Calculated properties

When Sr2Zn2Al (Immm) is calculated with PET-MAD-S 1.6 (machine-learned potential) (remark: without LO-TO splitting), the highest phonon wavenumber at q = 0 (without LO–TO splitting) is 273 1/cm. We ran hybrid DFT (HSE06) on Au3Ag3Al2 (P-62m) (remark: doubtful: it includes the strain energy of another functional's geometry) and found that its ΔEf is -0.2 eV per atom. We ran DFT-PBEsol on MgCdZn2Te2S2 (Cm) and found that its volume is 26 Å3/atom. We ran hybrid DFT (HSE06) on NaLuTe2 (R-3m) (cell parameters taken from NaLaTe2) and found that its computed direct gap Eg,dir is 2.869 eV. We ran SevenNet-l3i5 (machine-learned potential) on InScCu2O2Te2 (P4mm) and found that its ΔEf is -1.2 eV per atom. We ran DFT (r2SCAN) on CdHg2SeTe2 (I-4m2) and found that its ΔEf is -0.3 eV per atom. When ZrCo5 (F-43m) is calculated with PBEsol+SOC, the density of states within about 0.4 eV of the Fermi energy is 1.418 states/eV per atom, the maximum local spin moment is 1.686 μB and the maximum on-site orbital magnetic moment (absolute value) is 0.101 μB. When TiSi4C5 (I-4) is calculated with DFT-PBEsol, the static dielectric constant is 14.